| Compound | Symmetry | Method | Modulus of rigidity (G) [GPa] | Elastic modulus [GPa] | experiment |
|---|---|---|---|---|---|
| bcc vanadium | - | GGA-PBEsol | 37 | 104 | shear modulus = 46.7 GPa (A2), Young's modulus = 128 GPa (293 K) |
| AuIn24As7Se48 | P1, no. 1 | r2SCAN+rVV10 | 10 | 26 | - |
| CuGaGeTe4 | I-4, no. 82 | r2SCAN+rVV10 | 24 | 60 | - |
| K2UO4 (potassium uranate) | I4/mmm, no. 139 | r²SCAN | 31 | 80 | - |
| Ni3Se8 | R-3 | r2SCAN+rVV10 | 43 | 107 | - |
| RbPdCd3 | R-3m, no. 166 | r2SCAN+rVV10 | 14 | 38 | - |
| Ag3Sn | Pmmn | LDA | 31 | 86 | Young's modulus = 78.9 GPa (nanoindentation) |
| RbPbBr3 | Pnma | r2SCAN+rVV10 | 9 | 24 | - |